{"formula": "LaYCrN4", "sg": "P21/m", "case": "(110) surface, 7.6 Å film", "xc": "DFT-PBEsol", "ionization energy [eV]": 3.91}
{"formula": "Nb4Se7S", "sg": "P3m1", "xc": "r2SCAN+rVV10", "calculated band gap [eV]": 0.00}
{"formula": "Y3NiAl3Ge2", "sg": "P-62m", "xc": "vdW-DF", "calculated band gap [eV]": 0.00}
{"formula": "Cu3Sn", "sg": "P63/mmc", "case": "(11-20) surface, thickness t = 11.0 Å", "xc": "DFT (LDA)", "work function [eV]": 4.69}
{"formula": "WGe2", "sg": "I4/mmm", "case": "(101) surface, thickness t = 12.3 Å", "xc": "DFT-r2SCAN", "density of states within about 0.2 eV of the Fermi level [states/eV per atom]": 0.383}
{"formula": "ZnPbS2", "sg": "P4/mmm", "xc": "DFT-PBEsol", "density of states within about 0.4 eV of the Fermi level [states/eV per atom]": 0.203, "energy of mixing from PbS and ZnS in the Fm-3m structure [meV/atom]": 206.2}
{"formula": "SrMgAgSn2", "sg": "I-4m2", "case": "(100) surface, thickness t = 6.9 Å", "xc": "r2SCAN+D3(BJ)", "work function [eV]": 3.73}
{"formula": "YAuSi", "sg": "P63mc", "case": "neutral Va_Y, 24-atom supercell, referenced to the pure elements", "xc": "DFT-PBEsol", "formation energy [eV]": 3.98}
{"formula": "MgVI4", "case": "atomically thin sheet", "xc": "DFT-HSE06", "ionization energy [eV]": 6.39}
{"formula": "V2Al3", "sg": "P4132", "case": "(001) surface, 6.6 Å film", "xc": "HSEsol", "density of states within about 0.2 eV of the Fermi level [states/eV per atom]": 0.613}
{"formula": "Ba3SrTa2O9", "sg": "P63/m", "case": "neutral Ba vacancy (12-fold site), 30-atom cell", "xc": "DFT-PBEsol", "net spin moment of the cell [μB]": 2, "largest spin moment on one atom [μB]": 0.265}
{"formula": "In2S3", "sg": "Cm", "case": "sheet, 2 layers", "xc": "HSE06+D3", "calculated smallest direct gap [eV]": 2.463, "observed": "bulk In2S3 (β, I41/amd): smallest direct gap = 2.03 eV (300 K, optical)"}